Computed values

formula, symmetry, system, method, remark, result
PtRh3, "Pmm2, No. 25", with the lattice vectors of PtAu3, BEEF-vdW, -, DOS within ~0.2 eV of E_F 2.798 states/eV per atom; mean Fermi velocity ⟨v_F⟩ 2.149 10⁵ m/s
CsKAgAs, "Ama2, No. 40", -, HSE06, -, bulk modulus 18 GPa
Ga3BP3Sb, "Amm2, No. 38", -, PBEsol, doubtful, average electronic part of the relative permittivity 12.02; isotropically averaged refractive index n(λ → ∞) 3.466
Mg3AlB8, "P6/mmm, No. 191", -, MACE-MPA-0 (machine-learned potential), -, atomic volume 9.1 Å³/atom
Zr2CuPdAl2, C2/m, -, HSE06, -, atomic volume 16.8 Å³/atom
Ru7Rh, "Fmm2, No. 42", -, BLYP, -, DOS within ~0.2 eV of E_F 0.839 states/eV per atom
ordered In0.75Al0.25Sb, "I-42m, No. 121", -, HSE06, -, atomic volume 33.5 Å³/atom
Hf3Si3N8, "R-3m, No. 166", -, vdW-DF3-opt2, -, formation enthalpy -1.23 eV atom⁻¹